Calculated properties

Crystal	Space group	Case	Functional	Remark	Result
rhombohedral Ba2 O6 Sb1 Ta1	R-3	pressurized to 6 GPa	DFT-r2SCAN	-	average volume per atom 14.7 Å³/atom
orthorhombic In2 Rh6 Sn1 Ti3	Immm	-	r2SCAN+SOC	doubtful: it includes the strain energy of another functional's geometry	ΔH_f -0.78 eV per atom